Task: estimate the MACE-MPA-0 (machine-learned potential) result for GaSb (+2% uniaxial strain along [001]).
Answer: average volume per atom 30.0 Å3/atom

Task: estimate the r2SCAN result for Fe3RhN (space group No. 221) (remark: doubtful).
Answer: average volume per atom 11.3 Å3/atom